[G₀W₀@r²SCAN] SiC (space group Pnma), start: r²SCAN, carriers: holes: mh* (G0W0, lightest direction) = 0.35 m_e, hole mass mh at the G_0W_0 level (max. over directions) = 2.74 m_e, assured DOS mass md* for holes from G₀W₀ = 1.28 m_e, hole Fermi-surface complexity factor from one-shot GW = 2.1, assured Nv*K* for holes from single-shot GW = 2.1